{"formula": "Ba3Sr3AuIn2", "sg": "P-62m", "xc": "r2SCAN meta-GGA", "In NQCC (absolute value) [MHz]": 330, "highest zero-field quadrupole resonance frequency of the In nuclei [MHz]": 55.1}
{"formula": "AgTaMoO6", "sg": "P-31c", "xc": "r2SCAN meta-GGA", "bandgap pressure coefficient αP [meV/GPa]": -49.9, "computed band-gap deformation potential dE_g/d ln V [eV]": 3.18, "computed volume deformation potential of the minimum direct band gap [eV]": 2.85, "bulk modulus [GPa]": 63.8}
{"formula": "YMg2", "sg": "Pnma", "xc": "r2SCAN meta-GGA", "hyperbolic window width [eV]": 0.00, "average interband ε₂ between 800 and 2500 nm": 35}
{"formula": "Cs4AgIBr2", "sg": "P2/m", "xc": "r²SCAN+rVV10", "4p orbital population per Br atom (occupied states)": 5.8, "occupied Br 4p band centre relative to the VBM [eV]": -2.74}
{"formula": "Nb2NiPd", "sg": "P4/mmm", "xc": "r2SCAN meta-GGA", "4d orbital population per Nb atom (occupied states)": 4.3, "occupied Nb 4d band centre relative to EF [eV]": -2.33, "3d orbital population per Ni atom (occupied states)": 8.8, "occupied Ni 3d band centre relative to EF [eV]": -2.26, "4d orbital population per Pd atom (occupied states)": 9.2, "occupied Pd 4d band centre relative to EF [eV]": -3.60}
{"formula": "Rb3AgMn2Br8", "sg": "P-3m1", "xc": "r²SCAN+U+rVV10", "average partial charge on rubidium by Bader partitioning [e]": 0.88, "average partial charge on silver by Bader partitioning [e]": 0.55, "average partial charge on manganese by Bader partitioning [e]": 1.29, "average partial charge on bromine by Bader partitioning [e]": -0.72}
{"formula": "KAm(NH2)4", "sg": "C2/c", "xc": "r2SCAN meta-GGA", "size of the spin moment per americium atom with spin-orbit interaction included [μB]": 5.35, "net spin moment with SOC [μB per formula unit]": 5.85}
{"formula": "Sr3Rh4Cu2", "sg": "C2/m", "xc": "r2SCAN meta-GGA", "bulk modulus K [GPa]": 79}
{"formula": "Ba(H2PO2)2", "sg": "Ccce", "xc": "r²SCAN+rVV10", "remark": "elastically unstable", "elastic stiffness C11 [GPa]": 63.8, "elastic stiffness C12 [GPa]": 16.8, "elastic stiffness C13 [GPa]": 18.1, "elastic stiffness C22 [GPa]": 16.9, "elastic stiffness C23 [GPa]": 9.1, "elastic stiffness C33 [GPa]": 52.4}
{"formula": "C10H16N2O3S4", "sg": "C2/c", "xc": "r²SCAN+rVV10", "formation energy from the elements [eV per atom]": -0.18}
{"formula": "MgZn2Ga2", "sg": "I4/mmm", "xc": "r2SCAN meta-GGA", "C_abs/V of a small sphere in water (400–700 nm) [μm²/μm³]": 6.0, "C_abs/V of a small sphere in water (700–1350 nm) [μm²/μm³]": 2.9}
{"formula": "ordered CaNi2As1.5P0.5", "sg": "P-4m2", "xc": "r2SCAN meta-GGA", "intraband plasma frequency [eV]": 3.80, "vF,rms [×10⁵ m/s]": 3.71, "electrical resistivity times electron MFP [×10⁻¹⁶ Ω m²]": 14.7, "ħω_p,min [eV]": 3.14, "maximum plasma energy ħω_p [eV]": 4.09, "resistivity–mean free path product along the best axis [×10⁻¹⁶ Ω m²]": 12.8}
{"formula": "ZnIn5Se8", "sg": "F-43m", "xc": "r²SCAN+rVV10", "g(EF) [per eV per atom]": 0.20}
{"formula": "SrPt3Au9", "sg": "C2/m", "xc": "r2SCAN meta-GGA", "g(EF) [per eV per atom]": 0.32}
{"formula": "V2GaN", "sg": "R-3m", "xc": "r2SCAN meta-GGA", "EFG tensor eigenvalue Vzz for V [×10²¹ V/m²]": -1.40, "asymmetry parameter of the electric field gradient at V": 0.00, "V NQCC (absolute value) [MHz]": 1.76, "highest zero-field quadrupole resonance frequency of the V nuclei [MHz]": 0.377, "EFG tensor eigenvalue Vzz for Ga [×10²¹ V/m²]": -14.9, "asymmetry parameter of the electric field gradient at Ga": 0.00}
{"formula": "Ti3Rh4Au", "sg": "R-3m", "xc": "r2SCAN meta-GGA", "average partial charge on titanium by Bader partitioning [e]": 1.53, "average partial charge on rhodium by Bader partitioning [e]": -0.97, "average partial charge on gold by Bader partitioning [e]": -0.73}
{"formula": "La2Co3IrP4", "sg": "P-4m2", "xc": "r2SCAN meta-GGA", "average atomic basin volume of lanthanum from Bader analysis [Å3]": 18.7, "average atomic basin volume of cobalt from Bader analysis [Å3]": 11.8, "average atomic basin volume of iridium from Bader analysis [Å3]": 18.7, "average atomic basin volume of phosphorus from Bader analysis [Å3]": 16.0}
{"formula": "ordered Zr2CoAs0.5P0.5", "sg": "Pm", "xc": "r2SCAN meta-GGA", "intraband plasma frequency [eV]": 2.12, "vF,rms [×10⁵ m/s]": 2.12, "electrical resistivity times electron MFP [×10⁻¹⁶ Ω m²]": 24.8, "ħω_p,min [eV]": 1.87, "maximum plasma energy ħω_p [eV]": 2.24, "resistivity–mean free path product along the best axis [×10⁻¹⁶ Ω m²]": 22.1}
{"formula": "SrCuF6", "sg": "R-3m", "xc": "r2SCAN meta-GGA", "Cu NQCC (absolute value) [MHz]": 1.32, "highest zero-field quadrupole resonance frequency of the Cu nuclei [MHz]": 0.659, "EFG tensor eigenvalue Vzz for F [×10²¹ V/m²]": 22.0, "asymmetry parameter of the electric field gradient at F": 0.23}
{"formula": "DyCo2B2", "sg": "I4/mmm", "xc": "r2SCAN meta-GGA", "B NQCC (absolute value) [MHz]": 0.970, "highest zero-field quadrupole resonance frequency of the B nuclei [MHz]": 0.485}
{"formula": "Ba3Fe2PdO9", "sg": "P-3m1", "xc": "r²SCAN+U", "average atomic basin volume of barium from Bader analysis [Å3]": 20.2, "average atomic basin volume of iron from Bader analysis [Å3]": 7.2, "average atomic basin volume of palladium from Bader analysis [Å3]": 10.7, "average atomic basin volume of oxygen from Bader analysis [Å3]": 11.7}
{"formula": "Y3PbC", "sg": "Pm-3m", "xc": "r2SCAN meta-GGA", "C_abs/V of a small sphere in water (400–700 nm) [μm²/μm³]": 15, "C_abs/V of a small sphere in water (700–1350 nm) [μm²/μm³]": 4.7}
{"formula": "BaPtInSn2", "sg": "Imm2", "xc": "r2SCAN meta-GGA", "intraband plasma frequency [eV]": 3.96, "vF,rms [×10⁵ m/s]": 6.14, "electrical resistivity times electron MFP [×10⁻¹⁶ Ω m²]": 21.1, "ħω_p,min [eV]": 3.61, "maximum plasma energy ħω_p [eV]": 4.34, "resistivity–mean free path product along the best axis [×10⁻¹⁶ Ω m²]": 18.4}
{"formula": "ZnCr2Se2S2", "sg": "F-43m", "xc": "r2SCAN meta-GGA", "EFG tensor eigenvalue Vzz for S [×10²¹ V/m²]": 3.87, "asymmetry parameter of the electric field gradient at S": 0.01, "S NQCC (absolute value) [MHz]": 6.49, "highest zero-field quadrupole resonance frequency of the S nuclei [MHz]": 3.25}